Q: What does WC give for tetragonal intermetallic Ti$_{2}$Cu (I4/mmm)?
A: The density of states within about 0.2 eV of the Fermi energy is 0.621 states/eV per atom and the average Fermi velocity is 3.174 10⁵ m/s.

Task: estimate the r2SCAN result for the (10-11) surface of hcp Re (P63/mmc) (10.5 Å film).
Answer: density of states within about 0.2 eV of the Fermi energy 0.903 states/eV per atom

Q: What does PW91 give for tetragonal barium strontium ruthenium oxide (BaSrRuO$_{4}$) (I4mm)?
A: The density of states within about 0.2 eV of the Fermi energy is 0.535 states/eV per atom.

Task: estimate the LDA result for trigonal VSSe (P3m1).
Answer: density of states within about 0.2 eV of the Fermi energy 0.749 states/eV per atom

Q: What does PBEsol give for the (111) surface of Co (Fm-3m) (10.0 Å film)?
A: The density of states within about 0.2 eV of the Fermi energy is 1.124 states/eV per atom, the spin polarisation near the Fermi level is -73.49 % and the maximum local spin moment is 1.728 μB.

Q: What does PBE give for the (11$\bar{2}$0) facet of rhombohedral PdCoOSe (R3m) (7.9 Å thick)?
A: The density of states within about 0.2 eV of the Fermi energy is 0.741 states/eV per atom.

Task: estimate the PBE result for the (010) facet of orthorhombic lithium silver palladium hydride (LiAg$_{3}$Pd$_{2}$H$_{4}$) (Amm2) (9.2 Å thick).
Answer: density of states within about 0.2 eV of the Fermi energy 0.134 states/eV per atom

Task: estimate the PBE result for trigonal intermetallic Au$_{2}$Ag (P$\bar{3}$m1).
Answer: density of states within about 0.2 eV of the Fermi energy 0.270 states/eV per atom and average Fermi velocity 12.89 10⁵ m/s